Simulation summary

| formula | case | theory | remark | result |
|---|---|---|---|---|
| amorphous In-Ga-Zn oxide (In:Ga:Zn = 10:1:1) | In atom (neighbours O at 2.13, 2.14, 2.14, 2.15 and 2.24 Å; nearest metal Ga at 3.26 Å; 5.5 Å from the defect) at an O vacancy holding one H (charge 0; as H on metal; the missing O was bonded to 3 In; nearest metals In at 2.1 Å, In at 2.1 Å, In at 3.1 Å, In at 3.7 Å and Ga at 3.7 Å) | LAK on r2SCAN geometries | a learned potential made the glass; it may ionize in a larger cell; this form is never the stable one in HSE06 | s-channel spin population in the atom's projector augmented-wave sphere 0.006 electrons; p component of the local spin magnetization in the PAW sphere 0.002 electrons; atomic d spin population ρ_d within the PAW radius 0.001 electrons |
| a-GaZnO (Ga:Zn = 1:5) | Zn atom (neighbours O at 1.94, 1.95, 1.98 and 2.00 Å; nearest metal Zn at 2.70 Å; 4.2 Å from the defect) at an O vacancy (charge +1; the missing O was bonded to 2 Ga and 1 Zn; nearest metals Ga at 1.4 Å, Ga at 1.7 Å, Zn at 2.6 Å, Zn at 3.1 Å and Zn at 3.2 Å) | r2SCAN | a learned potential made the glass; the structure isn't a minimum in HSE06; this form is never the stable one in HSE06 | s-channel spin population in the atom's projector augmented-wave sphere 0.002 electrons; p component of the local spin magnetization in the PAW sphere 0.005 electrons; atomic d spin population ρ_d within the PAW radius 0.006 electrons |
| amorphous In-Ga oxide (In:Ga = 1:5) | Ga atom (neighbours O at 1.80, 1.83 and 1.85 Å; nearest metal Ga at 2.89 Å; 2.4 Å from the defect) with the most spin in its sphere at an O vacancy holding one H (charge 0; as H on metal; the missing O was bonded to 3 Ga; nearest metals Ga at 1.8 Å, Ga at 1.8 Å, Ga at 2.4 Å, Ga at 3.4 Å and Ga at 3.5 Å) | r2SCAN | a learned potential made the glass; this form is never the stable one in HSE06 | s-channel spin population in the atom's projector augmented-wave sphere 0.057 electrons; p component of the local spin magnetization in the PAW sphere 0.094 electrons; atomic d spin population ρ_d within the PAW radius 0.014 electrons |
| a-GaZnO (Ga:Zn = 5:1) | Ga atom (neighbours O at 1.87, 1.88, 1.89 and 1.89 Å; nearest metal Ga at 2.92 Å; 1.98 Å from the defect) at an O vacancy (charge +1; the missing O was bonded to 2 Ga and 1 Zn; nearest metals Ga at 1.9 Å, Ga at 2.0 Å, Zn at 2.5 Å, Ga at 3.0 Å and Ga at 3.2 Å) | LAK on r2SCAN geometries | a learned potential made the glass; this form is never the stable one in HSE06 | s-channel spin population in the atom's projector augmented-wave sphere 0.019 electrons; p component of the local spin magnetization in the PAW sphere 0.023 electrons; atomic d spin population ρ_d within the PAW radius 0.010 electrons |
| a-InGaO (In:Ga = 1:2) | In atom (neighbours O at 2.15, 2.15, 2.16, 2.20, 2.21 and 2.63 Å; nearest metal Ga at 3.13 Å; 4.08 Å from the defect) at an O vacancy holding one H (charge 0; as H on metal; the missing O was bonded to 2 In and 1 Ga; nearest metals Ga at 1.6 Å, In at 2.2 Å, In at 2.7 Å, Ga at 3.1 Å and Ga at 3.4 Å) | LAK on r2SCAN geometries | a learned potential made the glass; this form is never the stable one in HSE06 | s-channel spin population in the atom's projector augmented-wave sphere 0.003 electrons; p component of the local spin magnetization in the PAW sphere -0.001 electrons; atomic d spin population ρ_d within the PAW radius 0.000 electrons |
| amorphous mixed oxide of indium, gallium and zinc in the atomic proportions 1:3:2 | O atom (neighbours Ga at 1.88 Å (which has 3 O), Ga at 2.01 Å (4 O), Zn at 2.07 Å (5 O), In at 2.30 Å (5 O); 2.92 Å from the defect) at an O vacancy (charge +1; the missing O was bonded to 2 Ga and 1 Zn; nearest metals Ga at 1.7 Å, Ga at 1.8 Å, Zn at 2.0 Å, Ga at 2.7 Å and Zn at 3.4 Å) | r2SCAN | a learned potential made the glass; this form is never the stable one in HSE06 | s-channel spin population in the atom's projector augmented-wave sphere 0.005 electrons; p component of the local spin magnetization in the PAW sphere 0.057 electrons |
| amorphous mixed oxide of indium, gallium and zinc in the atomic proportions 5:1:6 | Zn atom (neighbours O at 1.94, 1.96, 2.01 and 2.03 Å; H at 1.80 Å; nearest metal Zn at 2.85 Å; 1.8 Å from the defect) at interstitial H (charge 0; as H on metal; nearest metals Zn at 1.8 Å, Zn at 1.8 Å, In at 2.1 Å, Zn at 2.9 Å and In at 3.5 Å) | r2SCAN | a learned potential made the glass; the structure isn't a minimum in HSE06; this form is never the stable one in HSE06 | s-channel spin population in the atom's projector augmented-wave sphere -0.009 electrons; p component of the local spin magnetization in the PAW sphere -0.006 electrons; atomic d spin population ρ_d within the PAW radius 0.064 electrons |
| a-InGaZnO4 (low density, 5.24 g/cc) | Ga atom (neighbours O at 1.82, 1.84 and 1.86 Å; nearest metal Zn at 3.13 Å; 1.84 Å from the defect) with the most spin in its sphere at an O vacancy (charge +1; the missing O was bonded to 1 Ga and 2 Zn; nearest metals Ga at 1.8 Å, Zn at 2.0 Å, Zn at 2.2 Å, Zn at 3.0 Å and Ga at 3.6 Å) | HSE06 on r2SCAN geometries | a learned potential made the glass; this form is never the stable one in HSE06 | s-channel spin population in the atom's projector augmented-wave sphere 0.072 electrons; p component of the local spin magnetization in the PAW sphere 0.083 electrons; atomic d spin population ρ_d within the PAW radius 0.013 electrons |
| a-GaZnO (Ga:Zn = 2:1) | Ga atom (neighbours O at 1.89, 1.89, 1.99, 2.04 and 2.06 Å; nearest metal Ga at 2.82 Å; 2.1 Å from the defect) at an O vacancy holding one H (charge 0; as H on metal; the missing O was bonded to 2 Ga and 2 Zn; nearest metals Ga at 1.9 Å, Zn at 2.1 Å, Ga at 2.1 Å, Zn at 3.2 Å and Ga at 3.2 Å) | LAK on r2SCAN geometries | a learned potential made the glass; this form is never the stable one in HSE06 | s-channel spin population in the atom's projector augmented-wave sphere 0.002 electrons; p component of the local spin magnetization in the PAW sphere 0.002 electrons; atomic d spin population ρ_d within the PAW radius 0.003 electrons |
| a-InZnO (In:Zn = 1:3) | Zn atom (neighbours O at 1.94, 1.99, 2.01 and 2.09 Å; H at 2.18 Å; nearest metal Zn at 2.69 Å; 2.18 Å from the defect) at interstitial H (charge 0; as H on metal; nearest metals Zn at 1.9 Å, Zn at 2.2 Å, Zn at 2.7 Å, Zn at 2.7 Å and Zn at 2.9 Å) | HSE06 on r2SCAN geometries | a learned potential made the glass; this form is never the stable one in HSE06 | s-channel spin population in the atom's projector augmented-wave sphere -0.006 electrons; p component of the local spin magnetization in the PAW sphere -0.004 electrons; atomic d spin population ρ_d within the PAW radius 0.011 electrons |
| amorphous In-Ga-Zn oxide (In:Ga:Zn = 3:1:1) | O atom (neighbours Ga at 1.85 Å (which has 3 O), Ga at 1.89 Å (4 O), In at 2.24 Å (4 O); 2.6 Å from the defect) at an O vacancy holding one H (charge 0; as H on metal; the missing O was bonded to 2 In, 1 Ga and 1 Zn; nearest metals In at 2.0 Å, In at 2.1 Å, In at 2.5 Å, Zn at 2.6 Å and Ga at 3.2 Å) | r2SCAN | a learned potential made the glass; this form is never the stable one in HSE06 | s-channel spin population in the atom's projector augmented-wave sphere 0.006 electrons; p component of the local spin magnetization in the PAW sphere 0.044 electrons |
| a-InZnO (In:Zn = 1:2) | H atom (neighbours Zn at 1.66 Å (which has 4 O), Zn at 1.78 Å (3 O); nearest O at 2.28 and 2.42 Å) at interstitial H (charge 0; as H on metal; nearest metals Zn at 1.7 Å, Zn at 1.8 Å, In at 2.8 Å, Zn at 2.9 Å and Zn at 3.3 Å) | r2SCAN | a learned potential made the glass; the structure isn't a minimum in HSE06; this form is never the stable one in HSE06 | s-channel spin population in the atom's projector augmented-wave sphere 0.132 electrons |
| am-Ga2O3 | H atom (neighbours Ga at 1.77 Å (which has 4 O), Ga at 1.94 Å (4 O); nearest O at 1.54 and 2.28 Å) at interstitial H (charge 0; as H on metal; nearest metals Ga at 1.8 Å, Ga at 1.9 Å, Ga at 2.4 Å, Ga at 2.9 Å and Ga at 3.0 Å) | HSE06 on r2SCAN geometries | a learned potential made the glass; the structure isn't a minimum in HSE06; this form is never the stable one in HSE06 | s-channel spin population in the atom's projector augmented-wave sphere 0.216 electrons |
| a-InZnO (In:Zn = 2:1) | In atom (neighbours O at 2.08, 2.08, 2.09 and 2.16 Å; nearest metal In at 3.17 Å; 2.12 Å from the defect) at an O vacancy (charge +1; the missing O was bonded to 3 In; nearest metals In at 1.9 Å, In at 2.1 Å, In at 2.2 Å, Zn at 3.5 Å and Zn at 3.6 Å) | r2SCAN | a learned potential made the glass; the structure isn't a minimum in HSE06; it may ionize in a larger cell; this form is never the stable one in HSE06 | s-channel spin population in the atom's projector augmented-wave sphere 0.017 electrons; p component of the local spin magnetization in the PAW sphere 0.011 electrons; atomic d spin population ρ_d within the PAW radius 0.005 electrons |
| amorphous mixed oxide of indium, gallium and zinc in the atomic proportions 1:4:1 | O atom (neighbours Ga at 1.93 Å (which has 5 O), Ga at 1.97 Å (4 O), Ga at 1.97 Å (5 O), Zn at 2.09 Å (4 O); 3.61 Å from the defect) at an O vacancy holding one H (charge 0; as H on metal; the missing O was bonded to 1 In, 2 Ga and 1 Zn; nearest metals Ga at 1.8 Å, Zn at 2.1 Å, In at 2.3 Å, Ga at 2.5 Å and Ga at 3.5 Å) | HSE06 on r2SCAN geometries | a learned potential made the glass; it may ionize in a larger cell; this form is never the stable one in HSE06 | s-channel spin population in the atom's projector augmented-wave sphere 0.011 electrons; p component of the local spin magnetization in the PAW sphere 0.044 electrons |
| a-InGaO (In:Ga = 1:1) | In atom (neighbours O at 2.06, 2.11, 2.15, 2.20, 2.23 and 2.43 Å; nearest metal In at 3.30 Å; 4.75 Å from the defect) at an O vacancy (charge +1; the missing O was bonded to 2 In and 1 Ga; nearest metals Ga at 1.7 Å, In at 1.9 Å, In at 2.7 Å, Ga at 3.1 Å and Ga at 3.3 Å) | HSE06 on r2SCAN geometries | a learned potential made the glass; this form is never the stable one in HSE06 | s-channel spin population in the atom's projector augmented-wave sphere 0.001 electrons; p component of the local spin magnetization in the PAW sphere 0.001 electrons; atomic d spin population ρ_d within the PAW radius 0.000 electrons |
| amorphous mixed oxide of indium, gallium and zinc in the atomic proportions 1:2:1 | O atom (neighbours Ga at 1.93 Å (which has 4 O), Ga at 1.96 Å (3 O), Zn at 2.20 Å (5 O), In at 2.29 Å (6 O); 2.67 Å from the defect) at an O vacancy (charge +1; the missing O was bonded to 1 In, 1 Ga and 1 Zn; nearest metals Ga at 1.9 Å, Zn at 2.0 Å, In at 2.9 Å, Ga at 3.1 Å and Ga at 3.2 Å) | HSE06 on r2SCAN geometries | a learned potential made the glass; this form is never the stable one in HSE06 | s-channel spin population in the atom's projector augmented-wave sphere 0.006 electrons; p component of the local spin magnetization in the PAW sphere 0.062 electrons |
| amorphous In-Ga-Zn oxide (In:Ga:Zn = 2:1:3) | In atom (neighbours O at 2.07, 2.10, 2.20, 2.26 and 2.31 Å; nearest metal Zn at 3.18 Å; 5.22 Å from the defect) at an O vacancy (charge +1; the missing O was bonded to 1 Ga and 3 Zn; nearest metals Ga at 1.8 Å, Zn at 1.9 Å, Zn at 2.4 Å, Zn at 2.4 Å and Zn at 3.3 Å) | r2SCAN | a learned potential made the glass; it may ionize in a larger cell; this form is never the stable one in HSE06 | s-channel spin population in the atom's projector augmented-wave sphere 0.002 electrons; p component of the local spin magnetization in the PAW sphere 0.001 electrons; atomic d spin population ρ_d within the PAW radius 0.000 electrons |
| amorphous In-Ga-Zn oxide (In:Ga:Zn = 1:3:6) | Zn atom (neighbours O at 1.85, 1.91 and 2.02 Å; H at 1.76 Å; nearest metal Zn at 2.85 Å; 1.76 Å from the defect) at interstitial H (charge 0; as H on metal; nearest metals Zn at 1.8 Å, Zn at 1.8 Å, Ga at 2.4 Å, Ga at 2.7 Å and Zn at 3.0 Å) | LAK on r2SCAN geometries | a learned potential made the glass; the structure isn't a minimum in HSE06; this form is never the stable one in HSE06 | s-channel spin population in the atom's projector augmented-wave sphere -0.011 electrons; p component of the local spin magnetization in the PAW sphere 0.013 electrons; atomic d spin population ρ_d within the PAW radius 0.058 electrons |
| amorphous mixed oxide of indium, gallium and zinc in the atomic proportions 2:1:2 | In atom (neighbours O at 2.09, 2.14, 2.17, 2.18, 2.29 and 2.29 Å; nearest metal Ga at 3.10 Å; 4.94 Å from the defect) at an O vacancy (charge +1; the missing O was bonded to 1 In, 1 Ga and 1 Zn; nearest metals Ga at 1.9 Å, Zn at 2.1 Å, Zn at 2.6 Å, In at 3.0 Å and Ga at 3.7 Å) | HSE06 on r2SCAN geometries | a learned potential made the glass; this form is never the stable one in HSE06 | s-channel spin population in the atom's projector augmented-wave sphere 0.003 electrons; p component of the local spin magnetization in the PAW sphere 0.002 electrons; atomic d spin population ρ_d within the PAW radius 0.001 electrons |
| amorphous In-Ga-Zn oxide (In:Ga:Zn = 1:1:2) | O atom (neighbours Ga at 1.82 Å (which has 3 O), Zn at 1.96 Å (4 O), In at 2.02 Å (4 O); 2.8 Å from the defect) at an O vacancy holding one H (charge 0; as H on metal; the missing O was bonded to 2 Ga and 1 Zn; nearest metals Ga at 1.9 Å, Zn at 2.5 Å, Ga at 2.7 Å, Zn at 3.1 Å and Zn at 3.2 Å) | HSE06 on r2SCAN geometries | a learned potential made the glass; this form is never the stable one in HSE06 | s-channel spin population in the atom's projector augmented-wave sphere 0.005 electrons; p component of the local spin magnetization in the PAW sphere 0.047 electrons |
| a-GaZnO (Ga:Zn = 1:1) | O atom (neighbours Ga at 1.85 Å (which has 3 O), Zn at 1.88 Å (3 O), Zn at 1.92 Å (4 O); 3.3 Å from the defect) at an O vacancy (charge +1; the missing O was bonded to 3 Ga; nearest metals Ga at 1.9 Å, Ga at 2.3 Å, Zn at 2.8 Å, Ga at 3.0 Å and Zn at 3.4 Å) | LAK on r2SCAN geometries | a learned potential made the glass; this form is never the stable one in HSE06 | s-channel spin population in the atom's projector augmented-wave sphere 0.007 electrons; p component of the local spin magnetization in the PAW sphere 0.057 electrons |
| amorphous mixed oxide of indium, gallium and zinc in the atomic proportions 2:3:1 | In atom (neighbours O at 2.10, 2.16, 2.20 and 2.32 Å; nearest metal Ga at 3.02 Å; 2.14 Å from the defect) with the most spin in its sphere at an O vacancy (charge +1; the missing O was bonded to 1 In, 1 Ga and 1 Zn; nearest metals Ga at 1.7 Å, Zn at 2.0 Å, In at 2.1 Å, In at 3.2 Å and Zn at 3.5 Å) | LAK on r2SCAN geometries | a learned potential made the glass; this form is never the stable one in HSE06 | s-channel spin population in the atom's projector augmented-wave sphere 0.185 electrons; p component of the local spin magnetization in the PAW sphere 0.106 electrons; atomic d spin population ρ_d within the PAW radius -0.002 electrons |